In experiments on Li3N (P6/mmm), the band gap is 2.2 eV (300 K). At the B1WC level, Li3N [Cmcm, #63] shows a calculated bandgap energy of 2.32 eV. At the DFT-PBEsol level, Ca2LaNbO6 [P21/c] shows a calculated bandgap energy of 3.34 eV. At the HSE06@PBE level, YAuO2 [P63/mmc] (-1.5% uniaxial strain along [11-20]) shows a calculated bandgap energy of 3.31 eV. According to GFN1-xTB (tight binding), W6TeS3 [Amm2] has a calculated bandgap energy of 0.00 eV.